| Compound | Symmetry | Case | Theory | Result |
|---|---|---|---|---|
| Al2Pt | I4/mmm | - | r2SCAN | density of states within about 0.2 eV of the Fermi level 0.225 states/eV per atom; mean Fermi velocity 9.878 10⁵ m/s |
| Li2O | Fm-3m | at 9 GPa | HSE06@PBE | calculated smallest direct gap 7.846 eV |